Simulation summary

| compound | case | method | remark | result |
|---|---|---|---|---|
| HI adsorbate on Mo(321) | - | detailed balance with unit sticking on rev-vdW-DF2 | this method missed its lab check on binding energies | log10 of the rate constant for desorption in s⁻¹ at 200 °C 5.2; log10 of the rate constant for desorption in s⁻¹ at 300 °C 6.8; log10 of the rate constant for desorption in s⁻¹ at 400 °C 8.0 |
| amorphous Ga<sub>2</sub>O<sub>3</sub> (a-Ga<sub>2</sub>O<sub>3</sub>) | Ga atom (bonded to 5 O at 1.83 to 1.98 Å), sample 1, generated by quenching, no defect introduced | HSE06 on r2SCAN geometries | such values missed their lab check; a learned potential made the glass; the sign means little, as η is near 1 | gallium-71 quadrupolar coupling C_Q -17.5 MHz |
| CH<sub>3</sub>C(CH)CHC(CH<sub>3</sub>)CH<sub>2</sub>O* + O* -> CH<sub>3</sub>C(C)CHC(CH<sub>3</sub>)CH<sub>2</sub>O* + OH* on Ru (10-11) | - | r2SCAN+rVV10//rev-vdW-DF2 | not checked against measurements | ΔE of reaction with adsorbates at infinite separation 0.04 eV |
| otherwise H-saturated Si(001)(2×1) containing rebonded SB steps | reaction SiH2Cl2(g) → SiHCl2* + H* (dissociative adsorption) at the two atoms of the upper terrace's last dimer (bare Si and bare Si), cell cross-section 4.73 nm² parallel to the surface | RPBE//r2SCAN+rVV10 | not checked against measurements | adsorption energy before reaction (negative if bound) 0.21 eV; E(product) − E(separated reactants) -1.77 eV |
| N vacancy near the interface of Si<sub>3</sub>N<sub>4</sub> on the polar faces of GaN | 3.3 Å into GaN from interface 2, N-polarity (000-1) face of GaN touching Si<sub>3</sub>N<sub>4</sub>, 4 bonds to Ga | TASK | one site in one model; the same calculation in HSE06 missed its lab check | thermodynamic charge transition level ε(+3/+1) referenced to the GaN valence band maximum 0.13 eV; thermodynamic charge transition level ε(+1/0) referenced to the GaN valence band maximum 2.47 eV; thermodynamic charge transition level ε(0/-1) referenced to the GaN valence band maximum 2.53 eV |
| O interstitial defect in amorphous InGaZnO<sub>4</sub>, cooling rate = 3 K/ps | Fermi level at the CBM, chemical potential set by ½O<sub>2</sub>, site forming a peroxide-type O–O dimer in the 0 charge state, one atom with bond lengths of 2.05 Å to Zn and 2.24 and 2.26 Å to In, the other 2.13 and 2.17 Å to In | HSE06 (relaxed in HSE06) | a learned potential made the glass; not checked against measurements, and a related check on crystals missed; one site in one model; includes a lasting rearrangement of the glass | energy of formation for charge state -1 0.56 eV; energy of formation for charge state -2 -0.92 eV |
| 2-atom Cu cluster on β-Si3N4(0001) with 6.0 Si-H and 6.0 NH per nm² | lowest-energy non-flat-lying structure | r2SCAN+rVV10 | - | minimum Cu–Cu distance within the cluster 2.23 Å; distance to the nearest surface H atom 1.90 Å; net Bader charge of the cluster 0.00 e; μ<sub>spin</sub>(cluster), Hirshfeld 0.0 Bohr magnetons; metal–support adhesion energy of the whole cluster, with the free cluster held in its adsorbed shape (positive if bound) 1.60 eV |
| thermal ALD of Ir on Ir(111) from Ir(C2H4)2Cp, then O3 | doses: 10 Pa for 2 s then 100 Pa for 10 s, with 5 s purges | a mean-field microkinetic model on optB88-vdW//rev-vdW-DF2 (worse than guessing on published processes) | this model missed its lab check; the model has no sink for the precursor's carbon, so any that stays limits growth; no sign that the precursor is stable; saturation is unsure, as dense layers rebuild the surface; near this end, the outcome rests on a by-product's vapour pressure, which is very unsure | T<sub>max</sub> of the ALD window (temperature scan from 50 to 400 °C) 400 °C |